Calculations on orthorhombic Pb₄GeTe₅ (Immm, No. 71) with HSE yield a calculated band gap of 0.94 eV. With LDA, we obtain for CaZrIr2 (P4/mmm) (-4.5% biaxial strain in the (001) plane, other dimensions held) a calculated band gap of 0.00 eV. With GGA-PBEsol, we obtain for Ba3SnS4 (Pmm2) a calculated band gap of 0.93 eV. With GW (G0W0 from PBE), we obtain for hexagonal NaNbS₂ (P6₃/mmc, No. 194) a calculated band gap of 0.99 eV. Calculations on orthorhombic PbZn₄Se₅ (Imm2, No. 44) with revM06 yield a calculated band gap of 3.09 eV. With HSE, we obtain for rhombohedral ScTl₂InCl₆ (R3, No. 146) a calculated band gap of 3.99 eV. With r²SCAN, we obtain for rhombohedral KNa₂Au₃SbP (R3m, No. 160) (+1.6% biaxial strain parallel to (0001), zero out-of-plane strain) a calculated band gap of 0.63 eV. Calculations on orthorhombic CsRb₃H₄Po₄ (Imm2, No. 44) with HISS (remark: doubtful) yield a calculated band gap of 0.72 eV. Calculations on rhombohedral TeSe₂ (R-3m, No. 166) (+3% equibiaxial strain in (0001)) with LDA (VWN) yield a calculated band gap of 0.00 eV. Calculations on trigonal SrCrF₆ (P312, No. 149) (constrained to the SrMoF₆ lattice) with r²SCAN yield a calculated band gap of 0.71 eV. With HISS, we obtain for orthorhombic MgPt₅ (Cmmm, No. 65) (+1.5% uniaxial deformation along [100]) a calculated band gap of 0.00 eV. Calculations on orthorhombic Sr₂PtO₄ (Cmmm, No. 65) with PBE0-1/3 yield a calculated band gap of 4.23 eV. When BeS (F-43m) is measured, the band gap is 5.5 eV. With DD-RSH-CAM, we obtain for wurtzite BeS a calculated band gap of 5.22 eV. With HISS, we obtain for triclinic Na₃LuBrCl₅ (P1, No. 1) a calculated band gap of 6.85 eV. Calculations on monoclinic Cs₂SiS₃ (C2/m, No. 12) (-2.25% uniaxial deformation along [010]) with GGA-PBEsol yield a calculated band gap of 2.85 eV. With r²SCAN, we obtain for monoclinic Ta₂Zr (C2/m, No. 12) a calculated band gap of 0.00 eV.